First-principles data

Compound	System	Theory	Remark	Result
gas-phase reaction AlMe2(NEtMe) → AlMe2 + NEtMe	-	a collision-limit estimate on PBE0-D3(BJ)	not checked against measurements	log10 of an upper bound on the high-pressure rate constant in s⁻¹ at 200 °C -21.6; log10 of an upper bound on the high-pressure rate constant in s⁻¹ at 300 °C -14.4; log10 of an upper bound on the high-pressure rate constant in s⁻¹ at 400 °C -9.4
Si(100)-p(2×2) (clean, buckled dimers)	Si atom (bonded to 3 C and N) of intact adsorbed SiMe3(NMe2), at a coverage of 0.85/nm²	r2SCAN+rVV10	-	minimum Si–C bond length 1.86 Å; distance from Si to its farthest bonded C neighbor 1.87 Å; d_Si-N 1.86 Å; height above the topmost non-hydrogen atom of the adsorbate-free surface 2.6 Å
a-HfO2 slab with 6.7 surface OH per nm²	reaction O-H* + HfCp(NMe2)3 → O-Hf(C5H5)(NMe2)2* + HNMe2 (HfCp(NMe2)3 = (cyclopentadienyl)tris(dimethylamido)hafnium) at a full inhibitor layer of bis(dimethylamino)dimethylsilane (bound by SiMe2(NMe2)2 + H* → SiC4H12N* + C2H7N; 1.7 per nm²), slab cell with a surface area of 1.19 nm²	r2SCAN+rVV10	not checked against measurements; a product has no bond to the surface, and might desorb; a surface atom is drawn up, over an unknown barrier; one patch of a glass that a learned potential made	reaction energy to the adsorbed products, relative to the separated reactants 0.00 eV; reaction energy including product desorption, relative to the separated reactants 0.33 eV
the gas-phase ion-pair formation e⁻ + HfCl2(NMe2) → HfCl2⁺ + NMe2⁻ + e⁻	-	r2SCAN-D4//ωB97X-D3(BJ)	not checked against measurements	thermochemical threshold at 0 K 11.10 eV